| Formula | Case | Functional | Remark | Result |
|---|---|---|---|---|
| the gas-phase reaction Sn(NHMe)4 → SnH(NHMe)3 + HN=CH2 | - | r2SCAN-D4//PBE0-D3(BJ) | not checked against measurements | ΔH_rxn at 298 K 115.1 kJ mol⁻¹ |
| glassy Ga₂O₃ | O atom (neighbours Ga at 1.89 Å (which has 5 O), Ga at 2.05 Å (5 O), Ga at 2.07 Å (4 O), Ga at 2.16 Å (5 O); 3.45 Å from the defect) at an O vacancy (charge +2; the missing O was bonded to 3 Ga; nearest metals Ga at 2.4 Å, Ga at 2.5 Å, Ga at 2.6 Å, Ga at 3.5 Å and Ga at 3.5 Å) | r2SCAN with a full core hole | such values missed their lab check; a learned potential made the glass; includes a lasting rearrangement of the glass | E_onset(with defect) − E_onset(without defect) for the same atom's O K-edge absorption -0.06 eV; centre-of-gravity shift of the O K-edge absorption spectrum with respect to the same atom in the defect-free cell -0.11 eV |
| Ir(CH₂CHCH₂)₃ + H → Ir(CH₂CHCH₂)₂ + CH₃CHCH₂ reaction with all species adsorbed on Ir(211) | - | rev-vdW-DF2 | this method missed its lab check; a much lower path may exist; only an estimate, as no saddle converged | activation barrier from reactants adsorbed at infinite separation 1.79 eV |
| gas-phase dissociation RhCp(NH3)⁻ (rearranged) → RhCp⁻ + NH3 | - | ωB97M-V//ωB97X-D3(BJ) | not checked against measurements; the ion is at best metastable; a dipole-bound anion wouldn't show in this basis | dissociation energy at 0 K 0.46 eV |
| gas-phase dissociative ionization e⁻ + SiMe2(NEtMe) → SiMe2 + NEtMe⁺ (rearranged) + 2 e⁻ | - | r2SCAN-D4//ωB97X-D3(BJ) | not checked against measurements | thermochemical onset at 0 K 8.31 eV |
| monoclinic zirconium dioxide | rhenium on the zirconium site, lowest-energy structure taken separately for each charge | HSE06 | the supercell may bias an open shell's anisotropy; not checked against measurements | dE_f/dε for biaxial strain in the (001) plane, tension positive, q = 0 78 meV/%; formation energy change per unit tensile strain under [100] uniaxial stress, defect charge 0 -1 meV/% |
| amorphous InZnO_x (In/Zn = 1/1) | O atom (bonded to 3 In and 1 Zn; 3.90 Å from the defect) at interstitial H (charge -1; as H on metal; nearest metals In at 1.8 Å, In at 2.0 Å, In at 2.9 Å, In at 2.9 Å and In at 3.0 Å) | LAK on r2SCAN geometries | such values missed their lab check; a learned potential made the glass; usually not the lowest form at this charge | ¹⁷O QCC (C_Q) 2.61 MHz |
| elementary step cyclo-CH(SiI)CHCHCHCH* → (Cp)* + SiI* on the Si termination of IrSi(011) (cell axes b < a < c) | - | harmonic transition-state theory on r2SCAN+rVV10//rev-vdW-DF2 | the same calculation in rev-vdW-DF2 missed its lab check on barriers; no saddle, as the path falls straight to the products; further bonds break past the saddle | decadic logarithm of the forward rate coefficient in s⁻¹ at 200 °C 7.8; decadic logarithm of the forward rate coefficient in s⁻¹ at 300 °C 9.1; decadic logarithm of the forward rate coefficient in s⁻¹ at 400 °C 9.8 |